crystal, symmetry, method, remark, result
CoGaSe3, "C2/c, no. 15", r2SCAN+rVV10, -, mean atomic volume 26.2 Å³ per atom
K3OsNb2O9, "P63/mmc, no. 194", HSE06, -, theoretical energy band gap 1.76 eV
BaYNiO4, Pnma, r2SCAN+U, the magnetic order is undecided, magnetic moment per atom 0.14 μB/atom
CuFeInO4, P2/m, r2SCAN+U, -, bulk modulus 172 GPa